DFT results

## AuAlTe2 (space group I-42d)
r2SCAN meta-GGA results
net magnetization: 0.00 μB per atom

## half-Heusler ZrPdGe (space group F-43m)
TASK results
theoretical TASK lowest direct band gap minus fundamental band gap: 0.96 eV

## Cl6Fe4O10PbSr6 (space group P4/mmm, #123), carriers: holes
HSE06 with spin-orbit coupling where it matters, averaged at 300 K, over all directions results
remark: without spin-orbit coupling
average effective mass of holes with the HSE06 hybrid functional: 0.28 m0

## FeMn3Ni6 (space group Pm, #6)
r2SCAN meta-GGA results
bulk modulus B: 175 GPa

## Hg3Mo8Se16(0001) (space group P-3m1, #164)
r2SCAN+rVV10 results
E_surf: 0.18 J m-2

## CoNaO4Pt (space group Pnma, #62)
r2SCAN meta-GGA results
modulus of rigidity (G): 86 GPa
Young's modulus (Y): 220 GPa

## K2P2Pd (space group Cmcm, #63)
r2SCAN+rVV10 results
mass density: 3.19 g/cm^3
formation energy ΔE_cp relative to the most competing phases: -64 meV/atom
E_coh: 3.30 eV/atom
measured: density = 3.142 g/cm³ (K2PdAs2 type, X-ray)

## La5AsS4 (space group I4/mmm)
r2SCAN+rVV10 results
mass density: 5.71 g/cm^3
formation energy ΔE_cp relative to the most competing phases: 7 meV/atom
E_coh: 5.98 eV/atom
N(E_F): 0.46 per eV per atom